Simulation summary

crystal & space group & case & functional & remark & result \\
\hline
ZrOs & Pm-3m & (110) surface, 7.0 Å film & GGA-PBE & - & mean nearest-neighbour distance 2.787 angstrom; film thickness (nucleus to nucleus) 4.695 angstrom; closest atom–atom distance 2.728 angstrom \\
LiBeIrCu & F-43m & (110) surface, 9.8 Å film & LDA (VWN) & doubtful: it includes the strain energy of another functional's geometry & surface formation energy 1.79 J/m^2 \\
Ta$_3$MoS$_8$ & - & 2D sheet & revPBE & doubtful: it includes the strain energy of another functional's geometry & mixing energy relative to isostructural MoS$_2$ and TaS$_2$ sheets 7.084 meV atom⁻¹ \\
TaNbAl$_6$ & P4/mmm & - & GGA-PBE & - & DOS near E$_F$ (about ±0.4 eV) 0.168 states/eV per atom \\
CdMnTe$_2$(11$\bar{2}$0) surface & P$\bar{3}$m1 & 6.1 Å thin film & GGA-PBEsol & - & vacuum work function 4.69 eV \\
HfTiSi$_2$(0 1 0) surface & P2$_1$/m & 7.4 Å thin film & GGA-PBE & - & DOS near E$_F$ (about ±0.2 eV) 0.598 states/eV per atom \\
CdI2-type SnSe$_2$ & - & 2D sheet, 5 layers thick & LDA & - & ionization energy 6.03 eV \\
Mg4Ag5Cd & P4/mmm & (110) surface, 9.5 Å film & GGA-PBE & - & surface formation energy 0.77 J/m^2 \\
AuAg & R-3m & Zn substituting for Au, 6.25% Zn & GGA-PBE & - & DOS near E$_F$ (about ±0.4 eV) 0.281 states/eV per atom \\
MoSiC$_2$(11$\bar{2}$0) surface & P3m1 & 4.6 Å thin film & r2SCAN+rVV10 & - & DOS near E$_F$ (about ±0.2 eV) 0.441 states/eV per atom \\
ScIn2Y3Al6N12 & P31m & - & SCAN & - & hole effective mass (harmonic mean over directions) 1.271 mₑ \\
Li$_4$TaBiV$_2$O$_{12}$ & R3 & - & GGA-PBEsol & - & Debye temperature (elastic) 460.0 K \\
Ti2ZrCN2 & P3m1 & (11-20) surface, 6.2 Å film & LDA & doubtful: it includes the strain energy of another functional's geometry & surface formation energy 3.38 J/m^2 \\
Th$_2$CeO$_6$ & Immm & - & r2SCAN+D4 & - & formation energy from the elements -4.08 eV/atom \\
RuCoPdNiSi$_8$ & Cm & - & GGA-PBE & - & mean atomic volume 14.5 Å3/atom \\
NiAl$_3$ & Cmmm & neutral point defect $\mathrm{V_{Ni}}$, supercell size: 48 atoms & r²SCAN & - & DOS near E$_F$ (about ±0.4 eV) 0.385 states/eV per atom \\